| compound | symmetry | system | functional | IP [eV] |
|---|---|---|---|---|
| SrS3 | Aea2 | (100) surface, 13.5 Å thick film | DFT (PBEsol) | 4.44 |